Calculated properties

At the PBE0-D3(BJ)//ωB97X-D3(BJ) level, the ligand-exchange pathway from InF3 + AlCl3 to InClF2 + AlCl2F in the gas phase (remark: not checked against measurements) shows a Δ_rH(298 K) of -83.4 kJ mol⁻¹.
According to r2SCAN-D4//ωB97X-D3(BJ), the gas-phase ligand exchange Pt(MeCp)(CH3)3 + Al(CH3)3 → Pt(CH3)4 + Al(MeCp)(CH3)2 (remark: not checked against measurements) has a Δ_rH(298 K) of 118.1 kJ mol⁻¹.
At the rev-vdW-DF2//PBE0-D3(BJ) level, the gas-phase reaction CH3C(CH2)OH → CH3C(CH2)O + H shows a Δ_rH(298 K) of 348.2 kJ mol⁻¹.
At the ωB97M(2)//PBE0-D3(BJ) level, the gas-phase reaction HfF4 → HfF3 + F (remark: not checked against measurements) shows a Δ_rH(298 K) of 660.6 kJ mol⁻¹.
At the ωB97M-V//ωB97X-D3(BJ) level, the ligand-exchange pathway from GeCl4 + Si2H6 to GeHCl3 + SiH3SiH2Cl in the gas phase (remark: not checked against measurements) shows a Δ_rH(298 K) of -26.9 kJ mol⁻¹, a Gibbs free energy of reaction at 100 °C and 1 bar of -37.6 kJ mol⁻¹, a Gibbs free energy of reaction at 200 °C and 1 bar of -40.4 kJ mol⁻¹, a Gibbs free energy of reaction at 300 °C and 1 bar of -43.0 kJ mol⁻¹ and a Gibbs free energy of reaction at 400 °C and 1 bar of -45.6 kJ mol⁻¹.
At the optB88-vdW//PBE0-D3(BJ) level, the gas-phase reaction CH3CHCHN(CH3)CH3 → CH3CHCHNCH3 + CH3 shows a Δ_rH(298 K) of 259.1 kJ mol⁻¹.
At the PBE0-D3(BJ) level, the gas-phase reaction WOBr4 → WOBr3 + Br (remark: not checked against measurements) shows a Δ_rH(298 K) of 208.7 kJ mol⁻¹ and a reaction entropy change, ΔS_r, at 298 K and 1 bar of 158 J/(mol K).
According to r2SCAN-D4//PBE0-D3(BJ), the gas-phase reaction Al(CH3CH(CH2)CH3)2Br → AlBr + CH3CH(CH3)CH2CH2CH(CH3)CH3 (remark: not checked against measurements) has a Δ_rH(298 K) of 111.3 kJ mol⁻¹.
According to PBE0-D3(BJ), the gas-phase reaction MoOCl4 → MoOCl3 + Cl has a Δ_rH(298 K) of 201.5 kJ mol⁻¹ and a reaction entropy change, ΔS_r, at 298 K and 1 bar of 160 J/(mol K).
According to r2SCAN-D4//ωB97X-D3(BJ), the formation of CH3SiH2SiCl(CH3)CH3 from SiCl(CH3)3 and SiH2 via gas-phase insertion has a Δ_rH(298 K) of -234.0 kJ mol⁻¹.
At the PW6B95-D3(BJ)//ωB97X-D3(BJ) level, the gas-phase silylation reaction TaBr5 + SiHCl3 → Ta(SiCl3)Br4 + HBr (remark: not checked against measurements) shows a Δ_rH(298 K) of 104.4 kJ mol⁻¹.
According to PBE0-D3(BJ)//ωB97X-D3(BJ), the gas-phase reaction Hf(CH3)2Cp2 + Si(O)(OSiH3)2 → Hf(OSi(OSiH3)2(cyclo[CHCHCHCHCH]))(CH3)2Cp (second reactant: a molecular model of a silanone, which is an Si=O; surface modeled: silica) (remark: not checked against measurements) has a Δ_rH(298 K) of -241.4 kJ mol⁻¹.
At the ωB97M-V//ωB97X-D3(BJ) level, the gas-phase reaction HN(CH3)2 + cyclo[OSiH2OSiH2] → CH3N(CH3)SiH2OSiH2OH (second reactant: a molecular model of a siloxane ring of two Si; surface modeled: silica) (remark: not checked against measurements) shows a Δ_rH(298 K) of -88.8 kJ mol⁻¹, a Gibbs free energy of reaction at 100 °C and 1 bar of -40.8 kJ mol⁻¹, a Gibbs free energy of reaction at 200 °C and 1 bar of -26.9 kJ mol⁻¹, a Gibbs free energy of reaction at 300 °C and 1 bar of -13.1 kJ mol⁻¹ and a Gibbs free energy of reaction at 400 °C and 1 bar of 0.7 kJ mol⁻¹.
According to PBE0-D3(BJ)//ωB97X-D3(BJ), the formation of Zr(SiH2F)F3 from ZrF4 and SiH2 via gas-phase insertion (remark: the same calculation in ωB97M-V missed its lab check on transition metals' reaction enthalpies) has a Δ_rH(298 K) of -128.9 kJ mol⁻¹.
At the ωB97M(2)//PBE0-D3(BJ) level, the gas-phase reaction SiH3I → SiHI + H2 (remark: not checked against measurements) shows a Δ_rH(298 K) of 189.2 kJ mol⁻¹.
According to r2SCAN-D4//PBE0-D3(BJ), the gas-phase reaction SiH3(NMe2) + H2O → SiH3(OH) + HNMe2 (remark: not checked against measurements) has a ΔH_rxn at 298 K of -36.7 kJ mol⁻¹.